Computed values

intermetallic TaW [Cmmm, no. 65], (010) face, 6.9 Å film
functional: RPBE
work function φ: 4.69 eV

FOTi [R$\bar{3}$m, no. 166], (0001) face, 5.8 Å film
functional: DFT-PBEsol
work function φ: 4.00 eV

potassium palladium fluoride (K$_{2}$PdF$_{4}$) [I4/mmm, no. 139], (001) face, 19.2 Å film
functional: DFT-PBE
work function φ: 3.01 eV

intermetallic CoCu$_{2}$, (0001)-oriented film, about 13 Å thick ({111} on the underlying cubic axes), with Au for the outermost Cu
functional: rVV10
work function φ: 5.30 eV

CN$_{2}$Zr$_{3}$ [P$\bar{3}$m1, no. 164], (10$\bar{1}$0) face, 11.3 Å film
functional: DFT-PBEsol
work function φ: 3.56 eV

yttrium scandium nitride (YSc$_{4}$N$_{5}$) [C2/m, no. 12], (100) face, 4.6 Å film
functional: DFT-PBEsol
work function φ: 3.78 eV

intermetallic WMo, (010)-oriented film, about 9 Å thick ({110} on the underlying cubic axes)
functional: DFT-PBEsol
work function φ: 4.79 eV

MoFe2B4 [Immm], (001) surface, 18.7 Å film
functional: DFT-PBEsol
work function φ: 4.69 eV

CHf$_{2}$O [R$\bar{3}$m, no. 166], (10$\bar{1}$0) face, 3.7 Å film
functional: DFT-PBE
work function φ: 3.06 eV

AlCu, (110) film, about 14 Å thick
functional: DFT-PBEsol
work function φ: 4.53 eV

intermetallic Hf$_{2}$Au, (001)-oriented film, about 12 Å thick, with Zr for the outermost Hf
functional: DFT-PBE
work function φ: 4.07 eV

potassium iron arsenide (KFe$_{2}$As$_{2}$) [I4/mmm, no. 139], (101) face, 3.6 Å film
functional: DFT-PBE
work function φ: 4.26 eV

TiSi [Cmmm], (100) surface, 7.3 Å film
functional: DFT-PBE
work function φ: 3.90 eV

intermetallic TiWNi$_{4}$ [C2/m, no. 12], (100) face, 15.7 Å film
functional: DFT-PBE
work function φ: 4.81 eV

hafnium tantalum silicide (HfTa$_{2}$Si$_{6}$), (001)-oriented film, about 13 Å thick ({0001} on the underlying hexagonal axes)
functional: DFT-PBEsol
work function φ: 4.23 eV

WRe2S6, sheet
functional: DFT-PBEsol
remark: doubtful: differences from other cells or methods may come from unequal k-meshes, smearings or other settings
work function φ: 4.12 eV

intermetallic PbTi$_{3}$ [P6$_{3}$/mmc, no. 194], (0001) face, 9.4 Å film
functional: DFT-PBE
work function φ: 4.23 eV

strontium copper oxide (Sr$_{2}$CuO$_{3}$) [Immm, no. 71], (100) face, 5.3 Å film
functional: DFT-PBE
work function φ: 3.40 eV

HfTiN2 [P4/mmm], (110) surface, 4.3 Å film
functional: DFT-PBEsol
work function φ: 2.73 eV

gallium selenide (GaSe), neutral Ga-on-Se antisite defect in a sheet, 36-atom cell
functional: DFT-PBEsol
remark: doubtful
work function φ: 4.94 eV

L12 NiAu3 [Pm-3m], (111) surface, 6.8 Å film
functional: DFT-PBE
work function φ: 5.31 eV

palladium platinum germanide (PdPt$_{5}$Ge$_{3}$) [Amm2, no. 38], (010) face, 17.6 Å film
functional: DFT (LDA)
work function φ: 5.41 eV

lead germanide (PbGe) [R$\bar{3}$m, no. 166], (11$\bar{2}$0) face, 6.9 Å film
functional: DFT-PBE
work function φ: 3.95 eV

tungsten molybdenum telluride (WMoTe$_{4}$) [Pmn2$_{1}$, no. 31], isolated sheet, 1 layer
functional: rev-vdW-DF2
work function φ: 3.74 eV

PdAl, (110) film, about 9 Å thick
functional: DFT-PBEsol
work function φ: 4.83 eV

SrAu2 [P6/mmm], (11-20) surface, 9.6 Å film
functional: r2SCAN+rVV10
work function φ: 3.53 eV

lanthanum telluride (LaTe$_{2}$) [Pma2, no. 28], (100) face, 15.8 Å film
functional: DFT-PBEsol
work function φ: 4.39 eV

intermetallic Ni$_{2}$Cu$_{5}$ [C2/m, no. 12], (100) face, 8.2 Å film
functional: vdW-DF-C09
work function φ: 4.57 eV

fcc Ir [Fm$\bar{3}$m, no. 225], (001) face, 13.4 Å film
functional: PBE+rVV10L
work function φ: 5.67 eV
measured: work function 5.67 eV (fcc, single crystal, (001) face)

InPb4Te5 [I4/mmm], (110) surface, 6.4 Å film
functional: DFT-r2SCAN
work function φ: 4.31 eV

rock-salt TiN [Fm-3m], (110) surface, 5.9 Å film
functional: DFT-r2SCAN
work function φ: 3.14 eV
measured: TiN (Fm-3m): work function 4.7 eV

Hf$_{2}$Se$_{4}$Te$_{2}$Zr [C2/m, no. 12], isolated sheet, 2 layers
functional: optB88-vdW
work function φ: 5.17 eV